DFT-r2SCAN run on GdCd2(11-20) surface (P6/mmm, #191), 9.8 Å thick film finished: magnetic moment = 2.78 μB per atom
DFT (LDA) run on MnAuAg (I4mm) finished: magnetic moment = 1.34 μB per atom
DFT-PBEsol run on BaSrCrO4(110) surface (P21/m, #11), 8.0 Å thick film finished: magnetic moment = 0.29 μB per atom
TM run on CrN2 (P-6m2), (11-20) surface, 9.4 Å film (remark: doubtful) finished: magnetic moment = 0.19 μB per atom
DFT-HSE06 run on RhCo2Ni2Al5 (P4/mmm, #123) finished: magnetic moment = 0.20 μB per atom
DFT-r2SCAN run on SrEu3Mg4Bi8 (Amm2, #38) finished: magnetic moment = 1.30 μB per atom
DFT-r2SCAN run on FeWO4Cl (P4/nmm), sheet, 2 layers (remark: not the ground state) finished: magnetic moment = 0.71 μB per atom
DFT-HSE06 run on ZrTiSn, (001) film, about 8 Å thick (on the ordered crystal's own axes) finished: magnetic moment = 0.66 μB per atom
DFT-PBEsol run on Co4NiCu2 (R3m, #160) finished: magnetic moment = 1.00 μB per atom
DFT-r2SCAN run on Sc4TiMnNi6 (P-3m1, #164) finished: magnetic moment = 0.29 μB per atom
DFT-PBEsol run on B1 CeSb(110) surface, 11.1 Å thick film finished: magnetic moment = 0.40 μB per atom
WC run on MgMnF4(010) surface (C2/c, #15), 10.8 Å thick film finished: magnetic moment = 0.83 μB per atom
DFT-HSE06 run on NaFeGe2O6 pyroxene(110) surface, 13.1 Å thick film (remark: not the ground state) finished: magnetic moment = 0.50 μB per atom
DFT-r2SCAN run on Sc8CoAu5Cu2 (I4/mmm) finished: magnetic moment = 0.08 μB per atom
r2SCAN+SOC run on Mn5ZnGa2(100) surface (I4/mmm, #139), 3.8 Å thick film finished: magnetic moment = 2.26 μB per atom
vdW-DF run on IrCo2Ga (F-43m), (110) surface, 6.2 Å film finished: magnetic moment = 0.93 μB per atom